crystal & space group & case & theory & remark & formation energy [eV/atom] & observed \\
\hline
Ba2CeZrO6 & P4/mmm & - & DFT-PBEsol & - & -3.3 & - \\
Mg2Co11In7 & P2/m & - & DFT-PBE & - & 0.1 & - \\
PdTe2 & P-3m1 & - & r²SCAN+rVV10 & - & -0.4 & formation enthalpy = -75.75 kJ/mol (298.15 K, solution calorimetry) \\
PbB2GeO6 & R-3 & - & PW91 & doubtful: it includes the strain energy of another functional's geometry & -2.0 & - \\
Fe2CoNi2 & R-3m & - & DFT-PBEsol & - & 0.0 & - \\
W2NbGeSi5 & Cm & - & MACE-MPA-0 (machine-learned potential) & - & -0.3 & - \\
Rh5B4 & P63/mmc & - & DFT-PBE & doubtful: it includes the strain energy of another functional's geometry & -0.3 & - \\
TiTaRuCo5 & Pmm2 & - & DFT-PBEsol & - & -0.3 & - \\
Hf2ZrC3 & I4/mmm & - & DFT-r2SCAN & - & -1.1 & - \\
ScGaN2 & P3m1 & - & MACE-MPA-0 (machine-learned potential) & - & -1.1 & - \\
Co2Ru2GeSi3 & Pm & - & SevenNet-l3i5 (machine-learned potential) & - & -0.5 & - \\
Ga2AlP3 & Cm & Cm configuration, 44% heteroatomic pairs & DFT (LDA) & - & -0.5 & - \\
ZrSiGe2 & P-4m2 & - & DFT-r2SCAN & - & 0.2 & - \\
PbCd3Se4 & R3m & - & DFT-PBE & - & -0.5 & - \\
TiTaNbC3 & Pm & - & SevenNet-l3i5 (machine-learned potential) & - & -0.7 & - \\
Hf2ZrVN4 & Pmm2 & - & MACE-MPA-0 (machine-learned potential) & - & -1.6 & - \\
ZrWTaC3 & P3m1 & - & MS2 & doubtful: it includes the strain energy of another functional's geometry & -0.5 & - \\
monoclinic Nb6C5 & C2/m & - & RPBE & doubtful: it includes the strain energy of another functional's geometry & -0.7 & - \\
TaSi4C5 & Cm & - & PET-OMat-S (machine-learned potential) & - & -0.1 & - \\
Sr2ZrHfO6 & Pmm2 & - & DFT-PBE & doubtful: it includes the strain energy of another functional's geometry & -3.3 & - \\
BaSn & Cmcm & - & TPSS & doubtful: it includes the strain energy of another functional's geometry & -0.8 & - \\
In7PAs5Sb & R3m & - & TPSS & doubtful: it includes the strain energy of another functional's geometry & -0.2 & - \\
B2 NiTi & - & - & SCAN & doubtful: it includes the strain energy of another functional's geometry & -0.4 & formation enthalpy = -15.9 kcal/mol (CsCl type, 298 K) \\
Cd2ZnS2Se & Imm2 & - & PET-OMat-S (machine-learned potential) & - & -0.7 & - \\
Tl2SiF6 & Fm-3m & - & DFT-r2SCAN & - & -2.9 & - \\
Sc4YAl2N7 & R3m & - & PET-OMat-S+D3(BJ) (machine-learned potential) & - & -1.8 & - \\
Sc2AuAlGe2 & Pmm2 & - & DFT-PBEsol & - & -0.6 & - \\
H2CdO2 & P3m1 & - & r²SCAN+D4 & - & -1.0 & H2CdO2 (P-3m1): formation enthalpy = -560.7 kJ/mol, or -1.162 eV/atom (298.15 K, precipitated) \\
Mo3AlC2 & P63/mmc & - & DFT-PBE & doubtful: it includes the strain energy of another functional's geometry & -0.1 & - \\
Mg2WGeO6 & R3 & - & DFT-PBEsol & doubtful: it includes the strain energy of another functional's geometry & -2.2 & - \\
Mg3Hg3As2P & P-6 & - & DFT-PBE & - & -0.1 & - \\
Al4Sb3Bi & Cm & - & DFT-PBEsol & - & 0.0 & - \\